DFT results

Ru(0001) surface with a 1/4 ML p(2×2) oxygen adlayer in hcp hollow sites, surface Ru atom (bonded to 9 Ru, and to O of the adsorbate; 1.2 Å below the adsorbate-free surface's top heavy atom) beside intact adsorbed acetylacetone (enol), at a coverage of 0.99/nm² / r²SCAN+rVV10 / min. Ru-Ru bond distance: 2.59 Å / length of the longest ruthenium–ruthenium bond: 2.72 Å / Ru–O bond length to the adsorbate: 2.17 Å